| Formula | Case | Functional | Remark | Schottky barrier height change for electrons relative to the clean interface [eV] |
|---|---|---|---|---|
| As in place of Si at the interface of CoSi2(001) on Si(001), sevenfold | 1.69×10¹⁴ per cm² | HSE06 hybrid DFT | an idealized interface; the same calculation in r2SCAN failed its lab check | -0.48 |
| Be in place of Ga at the interface of Pt(001) on GaAs(001) | 1.56×10¹⁴ per cm² | HSE06 hybrid DFT | a nearly equal site gives another shift; a coarse k-mesh; a lone dopant may differ; an idealized interface; the same calculation in r2SCAN failed its lab check on Si and Ge | -0.07 |
| S in place of Si at the interface of CoSi2(001) on Si(001), with half a plane of Co | 1.69×10¹⁴ per cm² | r2SCAN meta-GGA | another sort of site lies lower; a lone dopant may differ; an idealized interface; this method failed its lab check | -0.03 |
| PtSi(001)/Si(001) interface with In substituted for Si | 0.84×10¹⁴ atoms/cm² | r2SCAN meta-GGA | the Fermi level reaches a band edge; an idealized interface; this method failed its lab check | -0.04 |
| Pt in place of Zr at the interface of ZrB2(0001) on GaN(0001) | 2.85×10¹⁴ per cm² | r2SCAN meta-GGA | carriers limit the shift; a lone dopant may differ; an idealized interface; this method failed its lab check on Si and Ge | -0.47 |
| substitutional Ge on the Si site at the TaSi2(10-10)/Si(001) interface | 1.12×10¹⁴ atoms/cm² | HSE06 hybrid DFT | an idealized interface; the same calculation in r2SCAN failed its lab check | -0.01 |
| Pt substituting for Ti at the TiN(111)/4H-SiC(0001) interface | 3.05×10¹⁴ atoms/cm² | HSE06 hybrid DFT | a lone dopant may differ; an idealized interface; the same calculation in r2SCAN failed its lab check on Si and Ge | -0.51 |
| Zn_Ga at the NiAl(001)/GaAs(001) interface | 1.56×10¹⁴ atoms/cm² | r2SCAN meta-GGA | a nearly equal site gives another shift; a lone dopant may differ; an idealized interface; this method failed its lab check on Si and Ge | 0.03 |
| substitutional Al on the Si site at the Er3Si5(0001)/Si(111) interface | 1.3×10¹⁴ atoms/cm² | HSE06 hybrid DFT | a coarse k-mesh; an idealized interface; the same calculation in r2SCAN failed its lab check | 0.27 |
| substitutional S on the Ge site at the NiGe(010)/Ge(001) interface | 0.78×10¹⁴ atoms/cm² | r2SCAN meta-GGA | the Fermi level reaches a band edge; an idealized interface; this method failed its lab check | 0.00 |
| Pd_Co at the CoSi2(001)/Si0.5Ge0.5(001) interface | 1.62×10¹⁴ atoms/cm² | HSE06 hybrid DFT | an idealized interface; the same calculation in r2SCAN failed its lab check | -0.16 |
| Sn in place of Si at the interface of CoSi2(110) on Si(110) | 1.59×10¹⁴ per cm² | r2SCAN meta-GGA | an idealized interface; this method failed its lab check | -0.04 |
| In impurity on a mixed (Ge,Si) site at the interface between Ti5Si3(0001) and Si0.5Ge0.5(111) | 0.63×10¹⁴ atoms/cm² | r2SCAN meta-GGA | another sort of site lies lower; an idealized interface; this method failed its lab check | 0.02 |
| substitutional Bi on the Si site at the WSi2(110)/Si(001) interface | 1.12×10¹⁴ atoms/cm² | HSE06 hybrid DFT | an idealized interface; the same calculation in r2SCAN failed its lab check | -0.19 |
| C54-TiSi2(111)/Si(001) interface with Sb substituted for Si | 0.56×10¹⁴ atoms/cm² | r2SCAN meta-GGA | an idealized interface; this method failed its lab check | 0.00 |
| substitutional Ge on the Si site at the NiSi(212)/Si(001) interface | 1.69×10¹⁴ atoms/cm² | r2SCAN meta-GGA | an idealized interface; this method failed its lab check | -0.01 |